DFT results

crystal; symmetry; case; functional; remark; result
Ga DB backed by three N atoms near the GaN(1-100)/SiO2 interface; -; 0.7 Å into the GaN from interface 2, total charge 0, reaction: Ga• + H2 → Ga-H + H; HISS; "one path at one site in one model; a doubtful saddle; no saddle lies above both ends; not checked against measurements"; saddle-point energy relative to the neutral dangling bond and H2 at infinite separation 1.18 eV
TaCl5 adsorbed on Ge(100)-(2×1), with one H on each dimer atom; -; coverage 0.78 per nm², intact; HSE06-D3//r²SCAN+rVV10; not checked against measurements; adsorption energy, defined as E(adsorbate/surface) − E(surface) − E(free adsorbate) -1.09 eV
gaseous InMe3(py); -; name: trimethyl(pyridine)indium; ωB97M-V without VV10//ωB97X-D3(BJ); not checked against measurements; α_iso (static, electronic) 21.2 Å^3
lone Mo adatom on the Bi-alloyed Cu(111) surface, with Bi in 25% of top-layer sites; -; -; RPBE; "the same calculation in r2SCAN+rVV10 missed its lab check on metal adatoms; the adatom is metastable, as it's lower once it enters or rearranges the surface; functionals disagree on its spin; the added element's arrangement is assumed"; adatom adsorption energy, E_ads = E(slab+atom) − E(slab) − E(atom) -2.198 eV
wurtzite AlN with Lu on 33.3% of the cation sites; -; (0001) film at 0% biaxial strain, one quasi-random Al32Lu16N48 cell, single domain; r²SCAN+rVV10; -; "clamped-ion piezoelectric constant e33 -0.49 C/m2; internal-strain part of the piezoelectric stress constant e33 2.65 C/m2; elastic constant C33 without internal-strain relaxation 369 GPa"
diamond cubic Si; No. 227; pair made of a substitutional As impurity and the C interstitial, in its lowest form at each charge; DD-r²SCAN; -; "minimum principal component of the elastic dipole tensor, charge state -1, Fermi level at the valence band maximum (positive for expansion) -5.5 eV; elastic dipole P_mid (intermediate eigenvalue, positive for outward expansion of the crystal), charge -1, EF = VBM 1.8 eV; P_max(q = -1, EF = E_VBM), largest eigenvalue of the elastic dipole tensor (positive = expansion) 16.5 eV"
gas-phase dissociation HfCpMe3⁻ → HfCpMe2 + CH3⁻; -; -; ωB97M-V//ωB97X-D3(BJ); "not checked against measurements; the ion is at best metastable"; dissociation energy D_0 3.07 eV
am-InGaZnO4; -; "O atom (neighbours Ga at 2.05 Å (which has 6 O), Zn at 2.05 Å (5 O), Ga at 2.09 Å (4 O), In at 2.15 Å (5 O); 2.85 Å from the defect) at an O vacancy (charge 0; the missing O was bonded to 2 Ga and 1 Zn; nearest metals Ga at 1.6 Å, Zn at 1.6 Å, Ga at 1.7 Å, Zn at 3.1 Å and In at 3.3 Å)"; r²SCAN with a full core hole; "such values missed their lab check; a learned potential made the glass"; "shift in the O K-edge absorption threshold with respect to the same atom without the defect -0.04 eV; change in oxygen K-edge X-ray absorption centroid energy from that of the same atom without the defect -0.12 eV"
Co_i in amorphous Al2O3; -; charge 0, mean over cells' lowest sites; r²SCAN; a learned potential made the glass; "net atomic charge of Co from Bader analysis 0.07 e; total spin moment of the cell 1.5 μ_B"
elementary step cyclo[C(CH(CH3)2)CH2CH2CH(CH3)CH2CH2]* -> cyclo[C(CH(CH3)2)CH2CH2CH(CH3)CH2CH]* + H* on the Ru(10-15) surface; -; -; RPBE//rev-vdW-DF2; not checked against measurements; reaction energy at infinite separation of the adsorbed species -0.85 eV
reaction CoCp(CO)2* → Co(cyclo[CCHCHCHCH])(CO)2* + H* on Si-terminated CoSi2(111) precovered with 1.3 Co(Cp) per nm²; -; 1.49 nm² cell; optB88-vdW//rev-vdW-DF2; "the same calculation in rev-vdW-DF2 missed its lab check on clean surfaces' barriers; an adsorbed state may be short-lived"; intrinsic activation energy of the surface step, from the adsorbed reactant 0.92 eV
the gas-phase reaction TaF3 → TaF2 + F; -; -; CCSD(T)//PBE0-D3(BJ); a ground state's spin is unsure; molar enthalpy of reaction at 298 K 635.4 kJ/mol